{"compound": "amorphous SiO2 with 4.1 OH per nm²", "system": "reaction [CHO2]* + MoCl5 → Cl* + [CHO2]MoCl4 at a full inhibitor layer of HCOOH (bound by HCOOH + OH* → CHO2* + H2O; 4.1 per nm²), less one molecule per cell,, 1.45 nm² cell", "method": "HSE06-D3(BJ)//r2SCAN+rVV10", "remark": "not checked against measurements; one patch of a glass that a learned potential made; the slab has a lower form", "reaction energy with the products still adsorbed, referenced to the separated reactants [eV]": -0.46}
{"compound": "Al(CH3)3* + MoO2I2* → Al(CH3)3I* + MoO2I* on Mo(110)", "method": "harmonic transition-state theory on optB88-vdW//rev-vdW-DF2", "remark": "the same calculation in rev-vdW-DF2 missed its lab check on barriers; close to its periodic image, so may depend on the cell's size; only an estimate, as no saddle converged", "log10 of the forward reaction rate per site in s⁻¹ at unit coverages and 200 °C": 0.9, "log10 of the forward reaction rate per site in s⁻¹ at unit coverages and 300 °C": 3.1, "log10 of the forward reaction rate per site in s⁻¹ at unit coverages and 400 °C": 4.7}
{"compound": "180° DW on (21-30) in wurtzite-type AgI", "system": "IDB* inversion domain boundary, kinks every 2½ unit cells, wall step by motion of these kinks", "method": "DFT (PBEsol)", "remark": "not checked against measurements; a lower form on the path isn't counted", "EDW [mJ/m²]": 13, "DW migration barrier (whole wall, one step) [mJ/m²]": 23.9}
{"compound": "oxygen vacancy (V_O) in amorphous InGaZnO4 quenched at 270 K/ps", "system": "structure 6, 168 atoms per cell", "method": "HSE06 (relaxed in HSE06) + transition-state theory with r2SCAN prefactors", "remark": "a learned potential made the glass; not checked against measurements", "log10 of the defect diffusivity in cm²/s, charge +2, 100 °C": -17.9, "log10 of the defect diffusivity in cm²/s, charge +2, 200 °C": -14.3, "log10 of the defect diffusivity in cm²/s, charge +2, 300 °C": -12.1, "log10 of the defect diffusivity in cm²/s, charge +2, 400 °C": -10.5}
{"compound": "clean tungsten (110) surface", "system": "MoCl5 adsorbed on a full inhibitor layer of 1,2-ethanedithiol (bound by ethanedithiol → C2H4* + 2 S* + H2; 2.0 per nm²), 1.48 nm² supercell", "method": "r2SCAN+rVV10", "remark": "not checked against measurements", "molecular adsorption energy (negative if bound) [eV]": -1.38}
{"compound": "Cl_O in amorphous In-Ga-Zn-O (In:Ga:Zn = 2:1:1)", "system": "O site, d(O–In) = 2.10, 2.17, 2.19, 2.38 Å in the pristine structure", "method": "HSE06 (relaxed in HSE06)", "remark": "a learned potential made the glass; not checked against measurements; one site in one model", "ΔE for filling V_O with ½Cl2 (q = 0 → +1, EF = E_CBM, negative if favorable) [eV]": -1.67, "ΔE for filling V_O with ½Cl2 (q = +2 → +1, EF = E_CBM, negative if favorable) [eV]": -2.44}
{"compound": "gaseous Ir(Me-amd)(cod)⁺", "system": "doublet, cation of: (1,5-cyclooctadiene)(N,N'-dimethylacetamidinato)iridium", "method": "ωB97X-D3(BJ)", "zero-point vibrational energy (ZPVE) [eV]": 8.656}
{"compound": "gaseous GeEt3", "method": "ωB97M-V//PBE0-D3(BJ)", "ground-state spin multiplicity (2S+1)": 2}
{"compound": "B-substituted wurtzite GaN (8.33% cation-site substitution)", "system": "(0001) growth plane, +2% biaxial strain, disorder represented by a single quasi-random Ga44B4N48 supercell", "method": "DFT (PBEsol)", "remark": "the same calculation in r2SCAN+rVV10 missed its lab check", "high-frequency dielectric constant perpendicular to the c axis": 6.03, "optical dielectric constant along the c-axis": 6.04}
{"compound": "interstitial hydrogen in amorphous indium gallium zinc oxide (In:Ga:Zn = 1:1:4)", "system": "averaged over the O sites of 2 In + 2 Zn type", "method": "r2SCAN meta-GGA", "remark": "a learned potential made the glass; not checked against measurements", "energy relative to the average O site, charge +1 [eV]": 0.00}
{"compound": "gas-phase dissociation Mo(MeCp)(CO) → Mo(CO) + MeCp", "method": "r2SCAN-D4//ωB97X-D3(BJ)", "remark": "not checked against measurements; a ground state's spin is unsure", "bond dissociation energy D_0 [eV]": 3.79}
{"compound": "the gas-phase reaction Ge(OEt)4 → Ge(OH)(OEt)3 + C2H4", "method": "ωB97M(2)//PBE0-D3(BJ)", "remark": "not checked against measurements", "ΔH^‡(298 K), single step [kJ mol⁻¹]": 255.0}
{"compound": "reaction Ta(C2H5)F4* + H* → TaF4* + C2H6* on Al-terminated Al3Ta(110)", "method": "optB88-vdW//rev-vdW-DF2", "remark": "the same calculation in rev-vdW-DF2 missed its lab check; a lower minimum lies just before the saddle", "activation energy Ea (reference: reactants adsorbed separately) [eV]": 0.47}
{"compound": "La-substituted wurtzite GaN (16.7% cation-site substitution)", "system": "(0001) growth plane, 0% biaxial strain, disorder represented by a single quasi-random Ga40La8N48 supercell", "method": "DFT-LDA", "remark": "not checked against measurements", "kt² [%]": 2.8}
{"compound": "corundum (aluminum(III) oxide)", "system": "Ge atom occupying an Al lattice site next to a Si atom occupying an Al lattice site, charge -2, atom: Ge with 3 O at 2.01 Å, 1 Si at 2.21 Å and 1 Al at 2.56 Å, part of the defect", "method": "PBEsol ΔSCF on r2SCAN geometries", "remark": "such values missed their lab check", "Ge 2p core-level binding energy shift relative to substitutional Ge on the Al site in charge state +1 [eV]": -4.25}
{"compound": "bare AlN(10-10)", "system": "band of the symmetric C-H stretch of CH3 bonded to Al and Si (one mode per cell) at the reacting site after the step SiMe3(NMe2) → SiMe3* + NMe2*, cell area 0.9 nm²", "method": "rev-vdW-DF2", "remark": "the product may have lower forms", "harmonic frequency [1/cm]": 2850}
{"compound": "clean copper (111) surface", "system": "(cyclopentadienyl)tris(dimethylamido)hafnium adsorbed on a full inhibitor layer of benzotriazole (bound by benzotriazole → C6H4N3* + ½ H2; 4.7 per nm²), 1.48 nm² supercell", "method": "r2SCAN+rVV10", "d_min(Hf_molecule–H_inhibitor) [Å]": 3.23, "vertical position of the precursor's Hf atom relative to the topmost non-hydrogen atom of the unperturbed layer, positive above [Å]": 4.0, "sum of the Bader net atomic charges over the adsorbed molecule [e]": 0.01}
{"compound": "Be-alloyed rock-salt MgO containing 1 Be in place of Mg per 16 formula units", "system": "Cm phase under +2% (111) epitaxial strain", "method": "r2SCAN+rVV10", "remark": "not checked against measurements", "strain energy with respect to the stress-free structure [meV per formula unit]": 17.0, "⟨σ∥⟩ (tension positive) [GPa]": 7.2}
{"compound": "interstitial O near the interface of SiO2 on Si(001) under 1.5% biaxial compression", "system": "8.1 Å into the Si from interface 1, bonded to 2 Si at charge 0", "method": "TASK", "remark": "one site in one model; shallow levels aren't counted", "stable charge q for EV ≤ EF ≤ EC of Si [e]": 0.00}
{"compound": "gas-phase DEA reaction SiH2Br2 + e⁻ → SiHBr2⁻ + H", "method": "ωB97M-V//ωB97X-D3(BJ)", "remark": "not checked against measurements", "thermodynamic threshold energy at 0 K [eV]": 1.18}
{"compound": "gaseous Ti(vinyl)(OMe)2", "system": "name: dimethoxo(vinyl)titanium", "method": "ωB97M-V//ωB97X-D3(BJ)", "remark": "not checked against measurements", "AIE (cation rearranges) [eV]": 6.46}
{"compound": "gas-phase reaction Ga(OtBu) → Ga + OtBu", "method": "a collision-limit estimate on ωB97M(2)//PBE0-D3(BJ)", "remark": "not checked against measurements", "upper limit of log10 k∞ (k∞ in s⁻¹) at 200 °C": -29.3, "upper limit of log10 k∞ (k∞ in s⁻¹) at 300 °C": -21.3, "upper limit of log10 k∞ (k∞ in s⁻¹) at 400 °C": -15.7}
{"compound": "product complex (PC) for RhCl(PF3)2 + HI → RhI(PF3)2 + HCl (protolysis, gas phase)", "system": "singlet state", "method": "ωB97M-V//ωB97X-D3(BJ)", "remark": "not checked against measurements", "enthalpy relative to the separated reactants at 298 K [kJ mol⁻¹]": -103.6}
{"compound": "cubic Al1 Pt1", "space_group": "P2_13, No. 198", "system": "native Al interstitial", "method": "LAK + defect scattering theory", "remark": "not checked against measurements; only the initial slope, as a whole at.% may add far less; may not be converged with the cell's size; a host atom left its site as it relaxed", "residual resistivity per atomic percent in the dilute limit [μΩ cm per at.%]": 71.1}
{"compound": "a free-standing (11-20) film of 10 cation layers cut from wurtzite (P63mc) ZnO", "system": "in-plane lattice relaxed, with areas as cut, bare", "method": "one-shot HSE06 on r2SCAN+rVV10 orbitals and geometries", "remark": "not checked against measurements; the k-mesh can miss a band edge", "Eea relative to the bulk conduction-band edge (mean of both sides) [eV]": 4.74}
{"compound": "monoclinic HfO2(-111) hydroxylated to 2.3 bridged and 2.3 terminal OH groups/nm²", "system": "C atom (bonded to 3 H and C; one of 6 alike) of intact adsorbed SiH2(NHtBu)2, adsorption density 0.76 nm⁻²", "method": "r2SCAN ΔSCF on r2SCAN+rVV10 geometries", "remark": "its lab check passed, but had no case like this", "binding energy Eb of the carbon 1s level with respect to the vacuum level of the surface without adsorbates (calibrated to one measured line) [eV]": 289.39}
{"compound": "reaction AlH(CH3)2Cl* + RhCl2* → Al(CH3)2Cl* + RhHCl2* on the Al/Rh-terminated RhAl(110) surface", "method": "harmonic transition-state theory on r2SCAN+rVV10//rev-vdW-DF2", "remark": "the same calculation in rev-vdW-DF2 missed its lab check on barriers; close to its periodic image, so may depend on the cell's size; only an estimate, as no saddle converged; further bonds break past the saddle", "log10 kb (s⁻¹ per site, unit coverages) at 300 °C": 9.2}
{"compound": "Cl-capped silicon (100)-(2×1) surface, one Cl on each atom of the dimers", "system": "SnCl4 adsorbed, 1.18 nm² supercell", "method": "transition-state theory on optB88-vdW//r2SCAN+rVV10", "remark": "not checked against measurements", "log10 of the rate constant for non-dissociative desorption in s⁻¹ at 150 °C": 12.1, "log10 of the rate constant for non-dissociative desorption in s⁻¹ at 250 °C": 12.9}
{"compound": "interstitial hydrogen in amorphous indium gallium zinc oxide (In:Ga:Zn = 3:2:1)", "system": "q = -1, hydroxyl site: O coordinated by Ga (2.15 Å), In (2.26 Å), In (2.40 Å), next O 1.73 Å away from H", "method": "r2SCAN meta-GGA", "remark": "a learned potential made the glass; this method's wavenumbers just missed their lab check", "O-H stretching mode frequency (harmonic) [1/cm]": 3077, "O–H bond distance [Å]": 0.998, "H Bader charge [e]": 0.61}
{"compound": "the intrinsic stacking fault on (111) in a random zinc-blende Zn0.667Be0.333Se alloy", "system": "without segregation", "method": "r2SCAN meta-GGA", "remark": "this method missed its lab check", "stacking-fault energy γSF [mJ/m²]": 22.3}
{"compound": "Si substituting for Ni at the coincidence interface of NiAl(110) with two sheets of graphene", "system": "area per solute 1.04 nm², commensurate at 9:20 surface cells, twist angle of 30°, in-plane strains of 0.8% and -1.2% in the graphene", "method": "r2SCAN+rVV10", "remark": "not checked against measurements; an idealized interface, with no sites tried inside the graphene; a lower, rearranged form isn't counted", "free surface segregation energy, bulk NiAl substitutional site → NiAl fracture surface (negative when surface-bound) [eV]": -1.42}
{"compound": "electron-impact production of Br⁺ from gaseous WBr with neutral W and 2 free electrons in the final state", "method": "r2SCAN-D4//ωB97X-D3(BJ)", "remark": "not checked against measurements; includes a large, rough spin-orbit shift; a ground state's spin is unsure", "thermodynamic threshold energy at 0 K [eV]": 15.45}